Calculations on RbCaI3 (#63) with r²SCAN yield a formation energy of -1.82 eV per atom.